Simulation summary

Calculations on TiTa2Ir (P42/mmc, No. 131) with PET-OMat-S (machine-learned potential) (remark: without LO-TO splitting) yield a highest optical phonon frequency at Γ of 319 cm^-1.

Calculations on CsPdI3 (C2/m, No. 12) with GGA-PBEsol (remark: doubtful) yield an average electron effective mass of 2.00 mₑ.